DFT results

Within r²SCAN+rVV10, Rb2KGaBr4 [P2/m] is found to have an E_f of -1.59 eV atom⁻¹.